Simulation summary

Ag3Tb2CsSe5 (space group #63) by r2SCAN+rVV10 → energy separation ΔE to the next valence band 0.06 eV
Pt3W (space group #139) by r2SCAN → Pt–Pt nearest-neighbor distance 2.75 Å, minimum W–Pt interatomic distance 2.75 Å
KU2P3O12 (space group #167) by r2SCAN+U → Js 0.15 T
C10H11NO4 (space group P-1) by r2SCAN+rVV10 → calculated lowest direct bandgap 2.97 eV